formula & space group & expt. & method & remark & result \\
\hline
AgAsBr$_{4}$ & C2/m & - & r2SCAN+D3(BJ) & doubtful: it includes the strain energy of another functional's geometry & formation enthalpy -0.59 eV per atom \\
Ni$_{3}$Sn$_{2}$Sb$_{2}$ & C2/m & - & PBEsol & - & average volume per atom 17.8 Å³ per atom \\
zeta-niobia & - & Nb2O5 (orthorhombic, Pbam): band gap = 3.5 eV & mBJ & - & computed smallest direct gap 3.445 eV \\
Pd$_{3}$Au$_{3}$Sn$_{2}$ & Pmm2 & - & RPBE & - & DOS near E$_{F}$ (about ±0.2 eV) 0.392 states/eV per atom \\